| crystal | symmetry | case | theory | remark | ionization energy [eV] | measured |
|---|---|---|---|---|---|---|
| Ga2S2Te | I4_1md | (100) slab, slab thickness = 14.5 Å | HSE06@PBE | - | 5.82 | - |
| thortveitite-type Cd2As2O7 | C2/m | (110) surface, 16.4 Å film | PBEsol | - | 7.23 | - |
| LaCuOSe | P4/nmm | (100) surface, 4.1 Å film | PBEsol | - | 4.07 | - |
| Cu2S | - | (001) surface slab, approximately 8 Å thick, with Au on the outermost Cu sites | PBEsol | - | 4.76 | - |
| HfGeO4 | I41/a | (001) surface, 10.5 Å film | PBE | - | 7.61 | - |
| Mg4CdO5 | Immm | (010) slab, slab thickness = 4.4 Å | PBEsol | - | 5.16 | - |
| Hf2ZrSe6 | C2/m | 2D slab, layer number N = 1 | rev-vdW-DF2 | - | 5.73 | - |
| NaMgAs | P4/nmm | (001) slab, slab thickness = 21.6 Å | PBEsol | - | 3.02 | - |
| GeSi2C2Sn | Cm | (010) slab, slab thickness = 3.5 Å | PBE | - | 4.97 | - |
| ScCl3 | R-3 | sheet, 1 layer | vdW-DF-C09 | - | 8.00 | - |
| SnGeO4 | Cmmm | (010) surface, 13.1 Å film | LDA | - | 7.76 | - |
| Sc4InN5 | I4/m | (100) slab, slab thickness = 14.4 Å | PBE | - | 3.88 | - |
| InGaN2 | Cm | (010) slab, slab thickness = 5.0 Å | PW91 | - | 5.26 | - |
| β-TeO2 | Pbca | sheet, 1 layer | HSE06@PBE | - | 6.74 | - |
| GaAl2SbAs2 | I-4m2 | (100) slab, slab thickness = 8.4 Å | PBE | - | 4.91 | - |
| MgHgZnS3 | P3m1 | (11-20) slab, slab thickness = 6.0 Å | RPBE+U | - | 5.87 | - |
| Ga2TeSe | - | sheet | PBEsol | doubtful | 5.09 | - |
| CdHg2Zn3Se6 | Cm | (010) surface, 12.7 Å film | PBE | - | 5.59 | - |
| WTe2 | R3m | 2D slab, layer number N = 1 | PBE0@PBE | - | 5.22 | - |
| akimotoite (MgSiO3) | R-3 | (0001) slab, slab thickness = 4.6 Å | PBEsol | - | 4.54 | - |
| Sn2GeZnO4 | Pm | 2D slab, layer number N = 1 | optB88-vdW | doubtful | 4.84 | - |
| β-HgS | F-43m | (110) slab, slab thickness = 12.5 Å | PW91 | - | 5.43 | HgS (phase not stated): ionisation energy = 5.9 eV (photoelectric threshold) |
| wurtzite ZnS | - | (10-10) slab, slab thickness = 9.8 Å | PBEsol | - | 5.96 | ZnS (phase not stated): ionisation energy = 7.6 eV |
| orthorhombic-II HfO2 | - | (001) slab, slab thickness = 9.8 Å | PBE | - | 7.58 | - |